First-principles data

formula, system, functional, remark, initial-state Zn 1s binding-energy shift (relative to its element's mean in the defect-free film) [eV], initial-state Zn 1s binding-energy shift (relative to the same atom without the defect) [eV]
amorphous InGaZnO4 (cooled at 3 K/ps), "Zn atom (bonded to 4 O; 2.74 Å from the defect) at an O vacancy holding two H (charge 0; as two H on metals; the missing O was bonded to 3 Ga; nearest metals Ga at 1.6 Å, Ga at 2.1 Å, Ga at 2.8 Å, Ga at 2.9 Å and Zn at 3.3 Å)", r2SCAN, not checked against measurements; a learned potential made the glass; includes a lasting rearrangement of the glass; with the core hole its sign may differ, -0.20, -0.02